RbKO (Pnma)
functional: G0W0@r²SCAN
calculated E<sub>g</sub>,dir − E<sub>g</sub> (G0W0, no excitonic effects): 0.00 eV

hafnium cobalt germanide HfCoGe (Pnma, no. 62)
functional: PBEsol+DMFT at 600 K with a fixed double counting, paramagnetic
gap in the paramagnetic DMFT spectral function: 0.0 eV
DFT+DMFT mass enhancement factor: 1.4
electronic specific heat coefficient γ per formula unit from dynamical mean-field theory: 9.3 mJ/(mol K²)
maximum instantaneous local moment along a single axis (DMFT): 1.43 μB
largest persistent on-site moment along one axis in the paramagnetic DMFT solution: 0.3 μB